We ran r²SCAN on Sr7Ni2MnO12 in C2 and found that its magnetic moment is 0.23 Bohr magnetons per atom. We ran SCAN on SnSiO4 in Cmmm and found that its volume is 9.8 A^3/atom. When MnPdPt2 in P4mm is calculated with PBEsol, the density of states N(E) averaged over approximately EF ± 0.2 eV is 1.173 states/eV per atom, the degree of spin polarisation around EF is 8.56 % and the largest local spin magnetic moment μ_spin is 3.676 μB. We ran PBE on PbTiO2S in P4mm (under an applied pressure of 10 GPa) and found that its volumetric strain is -10.80 %.